Calculated properties

Compound  Space group  System  Theory  Remark  Result
Ta2MoCrN4 (tantalum molybdenum chromium nitride)  P-6m2, #187  (11-20) facet, 5.7 Å slab  DFT (r2SCAN)  -  average nearest-neighbor distance 2.016 Å; film thickness t from the outermost nuclear positions 4.672 Å; minimum distance between any two atoms 1.959 Å
ordered WS1.5Se0.5  Cm, #8  2D slab, number of layers: 1  rev-vdW-DF2  -  average nearest-neighbor distance 2.434 Å; separation of the outermost nuclei along the surface normal 3.312 Å; unit-cell edge length a 3.201 Å; lattice parameter b 5.538 Å
InGaAlSb3  Amm2  (110) surface, 8.2 Å film  DFT (PBEsol)  -  average nearest-neighbor distance 2.749 Å; film thickness t from the outermost nuclear positions 8.277 Å; minimum distance between any two atoms 2.628 Å
(001)-oriented alpha-lead chloride surface  -  14.9 Å slab  hybrid DFT (HSE06)  -  average nearest-neighbor distance 2.788 Å; film thickness t from the outermost nuclear positions 13.79 Å; minimum distance between any two atoms 2.630 Å
RbNa2Bi intermetallic  Fm-3m, #225  (110) facet, 11.3 Å slab  hybrid DFT (HSE06)  -  average nearest-neighbor distance 3.305 Å; film thickness t from the outermost nuclear positions 11.19 Å; minimum distance between any two atoms 3.155 Å
(010)-oriented lutetium pyrosilicate surface  P2_1/c, #14  15.9 Å slab  hybrid DFT (HSE06)  -  average nearest-neighbor distance 1.725 Å; film thickness t from the outermost nuclear positions 15.00 Å; minimum distance between any two atoms 1.609 Å
Cd3SSeTe  Imm2  (100) surface, 6.5 Å film  DFT (r2SCAN)  -  average nearest-neighbor distance 2.598 Å; film thickness t from the outermost nuclear positions 5.065 Å; minimum distance between any two atoms 2.508 Å
CaAuBi  F-43m  (110) surface, 9.7 Å film  DFT (r2SCAN)  -  average nearest-neighbor distance 2.908 Å; film thickness t from the outermost nuclear positions 7.674 Å; minimum distance between any two atoms 2.820 Å
Zr2Ti3Si4  P21/c  (010) surface, 10.2 Å film  DFT (r2SCAN)  -  average nearest-neighbor distance 2.546 Å; film thickness t from the outermost nuclear positions 9.069 Å; minimum distance between any two atoms 2.402 Å
SrRuFeGe2  I-4m2  (100) surface, 4.1 Å film  DFT (r2SCAN)  -  average nearest-neighbor distance 2.582 Å; film thickness t from the outermost nuclear positions 2.599 Å; minimum distance between any two atoms 2.434 Å
Ca3RhCu intermetallic  Pmmn, #59  (001) facet, 6.5 Å slab  DFT (r2SCAN)  -  average nearest-neighbor distance 2.717 Å; film thickness t from the outermost nuclear positions 4.569 Å; minimum distance between any two atoms 2.453 Å
Ni5GeS2  I4/mmm, #139  2D slab, number of layers: 1  r2SCAN+rVV10  -  average nearest-neighbor distance 2.265 Å; separation of the outermost nuclei along the surface normal 6.135 Å; unit-cell edge length a 3.527 Å
ScCuSe2 (scandium copper selenide)  C2/m, #12  (100) facet, 12.5 Å slab  hybrid DFT (HSE06)  -  average nearest-neighbor distance 2.469 Å; film thickness t from the outermost nuclear positions 10.37 Å; minimum distance between any two atoms 2.340 Å
Pd4Au5 intermetallic  Immm, #71  (010) facet, 8.5 Å slab  DFT (r2SCAN)  -  average nearest-neighbor distance 2.764 Å; film thickness t from the outermost nuclear positions 7.134 Å; minimum distance between any two atoms 2.744 Å
(10-10)-oriented MgZn5Se4Te2 surface  P31m, #157  12.4 Å slab  hybrid DFT (HSE06)  -  average nearest-neighbor distance 2.475 Å; film thickness t from the outermost nuclear positions 10.98 Å; minimum distance between any two atoms 2.381 Å
TiAu3Zn3  R-3  (0001) surface, 12.0 Å film  DFT (PBEsol)  -  average nearest-neighbor distance 2.514 Å; film thickness t from the outermost nuclear positions 9.952 Å; minimum distance between any two atoms 2.493 Å
Hf2Ge (hafnium germanide)  I4/mcm, #140  (101) facet, 10.2 Å slab  DFT (r2SCAN)  -  average nearest-neighbor distance 2.748 Å; film thickness t from the outermost nuclear positions 8.672 Å; minimum distance between any two atoms 2.665 Å
Mn5Fe2Ni3 intermetallic  P4/mmm, #123  (110) facet, 8.0 Å slab  DFT (PBEsol)  doubtful  average nearest-neighbor distance 2.379 Å; film thickness t from the outermost nuclear positions 6.358 Å; minimum distance between any two atoms 2.276 Å
YBr3  R-3  sheet, 3 layers  r2SCAN+D3(BJ)  -  average nearest-neighbor distance 2.797 Å; separation of the outermost nuclei along the surface normal 15.92 Å; average interlayer spacing 6.365 Å
(100)-oriented ordered Ge0.5Si0.5C surface  Ama2, #40  5.3 Å slab  DFT (r2SCAN)  -  average nearest-neighbor distance 1.671 Å; film thickness t from the outermost nuclear positions 5.099 Å; minimum distance between any two atoms 1.274 Å
Mg2ZnO3  P4/nmm  (100) surface, 9.0 Å film  hybrid DFT (HSE06)  -  average nearest-neighbor distance 2.034 Å; film thickness t from the outermost nuclear positions 7.512 Å; minimum distance between any two atoms 1.979 Å
NbMo2Pt intermetallic  Ama2, #40  (110) facet, 8.2 Å slab  DFT (r2SCAN)  -  average nearest-neighbor distance 2.524 Å; film thickness t from the outermost nuclear positions 6.552 Å; minimum distance between any two atoms 2.430 Å
ZrNi5Al4  P4/mmm  (110) surface, 8.2 Å film  DFT (r2SCAN)  -  average nearest-neighbor distance 2.453 Å; film thickness t from the outermost nuclear positions 6.684 Å; minimum distance between any two atoms 2.368 Å
CuAlSeTe  Cc  (010) surface, 4.1 Å film  hybrid DFT (HSE06)  -  average nearest-neighbor distance 2.433 Å; film thickness t from the outermost nuclear positions 3.264 Å; minimum distance between any two atoms 2.355 Å